Computed values

We ran SevenNet-l3i5 (machine-learned potential) on tungsten digermanide (I4/mmm) ((001) plane strained biaxially by -2%) and found that its strain energy is 14.30 meV per atom and its average in-plane stress (tensile positive) is -7.865 GPa.

When CsNaSeF6 (P312) (+2% biaxial strain in the (0001) plane, other dimensions held) is calculated with PBEsol, the strain energy is 2.455 meV per atom and the average in-plane stress (tensile positive) is 0.926 GPa.

We ran BEEF-vdW on HfSn2Se6 (R-3) (+3.6% uniaxial strain along [11-20], other dimensions held) and found that its strain energy is 8.604 meV per atom and its σ (uniaxial, tension positive) is 2.515 GPa.

We ran PET-OMAD-S (machine-learned potential) on scandium digermanide (Cmcm) (ε_[001] = +1.2%, uniaxial) and found that its strain energy is 0.932 meV per atom and its σ (uniaxial, tension positive) is 1.443 GPa.